DFT results

Q: What does dielectric-dependent r2SCAN hybrid on r2SCAN geometries give for substitutional O on the C site at the C-core 90° Shockley partial in carborundum (SiC) (F-43m) (Burgers vector 1/6⟨112⟩, line along ⟨110⟩, glide plane (111), core structure: glide set, with the double-period reconstruction, one defect per 12.3 Å of line) (remark: the same calculation in r2SCAN missed its lab check in Si)?
A: The Eb to the dislocation (Eb > 0 attractive), EF at midgap, q_core = 0, q_bulk = +2 is 2.09 eV.

Task: estimate the HSE06 on r2SCAN geometries result for Sc_Al at an (a+c)-type threading mixed dislocation in aluminium nitride (AlN) (P6_3mc) (b = (1/3)⟨11-23⟩, u = [0001], gliding on (1-100), lowest-energy core of those found, linear defect density 1/(10.0 Å)) (remark: the same calculation in r2SCAN missed its lab check in Si; may not be converged with the cell's size).
Answer: defect–dislocation interaction energy, attraction counted as positive, Fermi energy 1.35 eV above the valence band edge 1.77 eV and defect–dislocation interaction energy, attraction counted as positive, Fermi energy 4.15 eV above the valence band edge 2.10 eV

Task: estimate the HSE06 on r2SCAN geometries result for substitutional O on the P site at a perfect screw dislocation in indium monophosphide (InP) (F-43m) (Burgers vector 1/2⟨110⟩, line along ⟨110⟩, core structure: glide set, reconstructed with a double period, one defect per 16.7 Å of line) (remark: the same calculation in r2SCAN missed its lab check in Si).
Answer: dislocation binding energy of the defect with charge +1, positive if attractive 1.40 eV

Task: estimate the r2SCAN on PBEsol geometries result for Ar_Ta at the 71° mixed 1/2⟨111⟩ dislocation in elemental tantalum (Ta) (Im-3m) (dislocation with b = 1/2⟨111⟩ lying along ⟨111⟩ in the (110) slip plane, defect–image distance 8.5 Å along the line) (remark: this method missed its lab check).
Answer: defect–dislocation binding energy, positive for attraction 1.06 eV

Q: What does r²SCAN give for Na_Zn substitutional defect at a 30° Shockley partial with Se core in zinc monoselenide (ZnSe) (F-43m) (Burgers vector 1/6⟨112⟩, line direction ⟨110⟩, glide plane (111), lowest-energy core found, one defect per 16.0 Å of line) (remark: this method missed its lab check in Si; the core shifts or is rebuilt, so it depends on the defects' spacing; includes the potential of a charged line, which depends on the cell)?
A: The defect–dislocation interaction energy, attraction counted as positive, Fermi energy 0.59 eV above the valence band edge is 1.14 eV and the defect–dislocation interaction energy, attraction counted as positive, Fermi energy 1.77 eV above the valence band edge is 0.19 eV.

Task: estimate the HSE06 on r2SCAN geometries result for In dopant at an Ge lattice site, 1/2⟨110⟩{001} Lomer edge dislocation, in germanium (Ge) (Fd-3m) (Burgers vector 1/2⟨110⟩, line along ⟨110⟩, glide plane (001), core structure: 5/7 ring, one defect per 16.1 Å of line) (remark: the same calculation in r2SCAN missed its lab check in Si; an electronic state is unsure; the crystal between the cell's cores is strongly sheared).
Answer: defect–dislocation interaction energy, attraction counted as positive, Fermi energy 0.05 eV above the valence band edge 1.20 eV and defect–dislocation interaction energy, attraction counted as positive, Fermi energy 0.14 eV above the valence band edge 1.20 eV

Task: estimate the r²SCAN result for Lomer edge dislocation with an Mn interstitial in elemental silicon (Si) (Fd-3m) (Burgers vector 1/2⟨110⟩, line along ⟨110⟩, glide plane (001), core structure: 5/7 ring, one defect per 15.4 Å of line) (remark: this method missed its lab check; may be much too strong, as the cell's other dislocations add to the shear; the crystal between the cell's cores is strongly sheared).
Answer: defect–dislocation interaction energy, attraction counted as positive, Fermi energy 0.21 eV above the valence band edge 0.47 eV and defect–dislocation interaction energy, attraction counted as positive, Fermi energy 0.54 eV above the valence band edge 0.67 eV

Q: What does HSE06 on r2SCAN geometries give for Zn on Ga's site at the P core of the 30° Shockley partial in GaP (F-43m) (Burgers vector 1/6⟨112⟩, line along ⟨110⟩, glide plane (111), core structure: glide set, with its core atoms paired along the line, one defect per 15.4 Å of line) (remark: the same calculation in r2SCAN missed its lab check in Si; includes the potential of a charged line, which depends on the cell)?
A: The dislocation binding energy of the defect with charge -1, positive if attractive is 0.45 eV.

Q: What does dielectric-dependent r2SCAN hybrid on r2SCAN geometries give for Zn replacing Ga at a screw-type threading dislocation with a c-type Burgers vector in gallium mononitride (GaN) (P6_3mc) (b = [0001], line direction [0001], lowest-energy core found, one defect every 10.4 Å along the line) (remark: the same calculation in r2SCAN missed its lab check in Si)?
A: The Eb to the dislocation (Eb > 0 attractive), EF at midgap, q_core = +1, q_bulk = -1 is 1.06 eV.

Q: What does HSE06 on r2SCAN geometries give for interstitial O at the Ga core of the 60° perfect dislocation in gallium monoarsenide (GaAs) (F-43m) (Burgers vector 1/2⟨110⟩, line along ⟨110⟩, glide plane (111), core structure: glide set, with a 5/7 ring and a single period, one defect per 16.0 Å of line) (remark: the same calculation in r2SCAN missed its lab check in Si)?
A: The dislocation binding energy of the defect with charge 0, positive if attractive is 2.27 eV.

Task: estimate the HSE06 on r2SCAN geometries result for C_As substitutional defect at a 30° Shockley partial with B core in boron monoarsenide (BAs) (F-43m) (Burgers vector 1/6⟨112⟩, line along ⟨110⟩, glide plane (111), core structure: glide set, with its core atoms paired along the line, one defect per 13.5 Å of line) (remark: the same calculation in r2SCAN missed its lab check in Si; includes the potential of a charged line, which depends on the cell).
Answer: dislocation binding energy of the defect with charge -1, positive if attractive 0.41 eV